Calculated properties

* (101)-oriented α-cristobalite SiO$_{2}$ with surface Si–H species at an areal density of 4.9 nm⁻², reaction Si-H* + MoOCl4 → Si-(MoOCl4·H)*, 1.63 nm² cell: HSE06-D3(BJ)//r2SCAN+rVV10 (remark: r2SCAN+rVV10 missed its lab check on barriers) surface reaction barrier starting from the adsorbed state 1.44 eV, transition-state level, with the zero of energy at the separated reactants 0.75 eV